formula	space group	case	functional	remark	result
zinc-blende MgSe	#216	Ni at the Mg position, 1 out of 27	DD-r2SCANH	-	total magnetization of the cell 2 μB; maximum atom-resolved spin moment 1.640 μB
FrVTe2	C2/c	Cs substituting for Fr, 25% Cs	DFT-r2SCAN	-	total magnetization of the cell 8 μB; maximum atom-resolved spin moment 2.103 μB
Ga3AlN3P	#6	neutral Ga-site vacancy (site 1 of 3), supercell of 32 atoms	DFT-PBEsol	doubtful: the moment doesn't fit the electron count, so bands are partly filled on this k-mesh	total magnetization of the cell 0.778 μB; maximum atom-resolved spin moment 0.156 μB
Cu3Nb2O8	P-1	Be substituting for Cu (site 1 of 2), 1 in 6	DFT-r2SCAN	not the ground state	total magnetization of the cell 5 μB; maximum atom-resolved spin moment 0.677 μB
TiNbMoCo	#216	Cu at the Co position, 1 out of 8	DFT (LDA)	doubtful	total magnetization of the cell 0.003 μB
In4GaAlN6	#143	neutral In-site vacancy (site 1 of 2), supercell of 36 atoms	r2SCAN+D3(BJ)	-	total magnetization of the cell 3 μB; maximum atom-resolved spin moment 0.657 μB
V5S8	#12	P at the vanadium position (site 1 of 3), 20% P-doped	HSE12s	-	total magnetization of the cell 7.121 μB; maximum atom-resolved spin moment 1.805 μB
AgCu2BiF8	I422	neutral Ag-on-Cu antisite, 24-atom cell	r2SCAN+D3(BJ)	-	total magnetization of the cell 2 μB; maximum atom-resolved spin moment 0.763 μB
Ba2LaNbO6	#148	neutral antisite Nb on the Ba sublattice, supercell of 30 atoms	TASK	-	total magnetization of the cell 1.008 μB; maximum atom-resolved spin moment 0.750 μB
chalcopyrite CdSnAs2	-	Se at the Cd position, 1 out of 8	DFT-HSE06	doubtful	total magnetization of the cell 0.000 μB; maximum atom-resolved spin moment 0.000 μB
isokite (CaMgPO4F)	-	neutral P-site vacancy, supercell of 48 atoms	HLE16	-	total magnetization of the cell 0.999 μB; maximum atom-resolved spin moment 0.632 μB
NaCr5Se8	#12	neutral Se-site vacancy (site 4 of 4), supercell of 28 atoms	SCAN+rVV10	-	total magnetization of the cell 32 μB; maximum atom-resolved spin moment 3.662 μB
MgO	#225	As at the Mg position, 1 out of 27	DFT-r2SCAN	-	total magnetization of the cell 1 μB; maximum atom-resolved spin moment 0.366 μB
zinc-blende GaP	#216	Pt at the Ga position, 1 out of 27	PBE0	doubtful	total magnetization of the cell 3 μB; maximum atom-resolved spin moment 0.638 μB
CsRbHCl	#160	neutral interstitial Cs, supercell of 28 atoms	DFT-PBEsol	-	total magnetization of the cell 1 μB; maximum atom-resolved spin moment 0.031 μB
vacancy-ordered double perovskite Cs2ZrCl6	-	neutral Cs-site vacancy, supercell of 36 atoms	DFT-HSE06	-	total magnetization of the cell 1 μB; maximum atom-resolved spin moment 0.057 μB